formula  theory  remark  TS Zr···F distance (bond cleavage) [Å]  Al···F distance in the TS geometry (bond making) [Å]  abs(ν_imag) at the TS, rigid slab [cm^-1]  q_Bader(ads) at the TS [e]  E_ZPE(TS) − E_ZPE(IS) [eV]
elementary step Al(CH3)3(ads) + ZrF4(ads) → Al(CH3)3F(ads) + ZrF3(ads) on Al-terminated D0_23 ZrAl3(110)  rev-vdW-DF2  the barrier may be too low, as DFT didn't follow the whole path  2.19  2.66  76  -1.13  0.00